Calculated properties

Q: What does DFT-r2SCAN give for Sc2MgRh4In (R-3m)?
A: The intraband plasma frequency is 4.31 eV, the rms Fermi velocity ⟨v_F²⟩^(1/2) is 5.83 ×10⁵ m/s, the λ × ρ$_{0}$ is 16.4 ×10⁻¹⁶ Ω m², the minimum unscreened plasma frequency is 4.29 eV, the maximum plasma energy ħω_p is 4.32 eV and the ρλ product along the best axis is 16.3 ×10⁻¹⁶ Ω m².

Task: estimate the DFT-r2SCAN result for Ag$_{3}$ZnAl$_{2}$ (Pmmn, No. 59).
Answer: intraband plasma frequency 6.73 eV, rms Fermi velocity ⟨v_F²⟩^(1/2) 10.5 ×10⁵ m/s, λ × ρ$_{0}$ 12.0 ×10⁻¹⁶ Ω m², minimum unscreened plasma frequency 6.36 eV, maximum plasma energy ħω_p 7.10 eV and ρλ product along the best axis 10.7 ×10⁻¹⁶ Ω m²